Computed values

r2SCAN gives orthorhombic CoCu21Ge3 [Cmcm] a G-modulus of 48 GPa and a modulus of elasticity of 129 GPa.
r2SCAN gives Zr4V4Ge3Si [Pm] a G-modulus of 93 GPa and a modulus of elasticity of 228 GPa.
r2SCAN gives KSr3SbO6 [C2/c] a G-modulus of 42.9 GPa and a modulus of elasticity of 109 GPa.
r2SCAN gives monoclinic Fe3Al8 [C2/c] a G-modulus of 93 GPa and a modulus of elasticity of 220 GPa.
r2SCAN predicts that monoclinic SrLa16Au24Al7 [Cm] has a G-modulus of 22 GPa and a modulus of elasticity of 59 GPa.
r2SCAN+U predicts that trigonal Cs3Ce(PO4)2 [P-3m1] has a G-modulus of 20 GPa and a modulus of elasticity of 53 GPa.
PBEsol predicts that hexagonal Zr4C3As [P63/mmc] has a G-modulus of 125 GPa and a modulus of elasticity of 310 GPa.
r2SCAN predicts that La2O3 [P-4m2] has a G-modulus of 38 GPa and a modulus of elasticity of 101 GPa.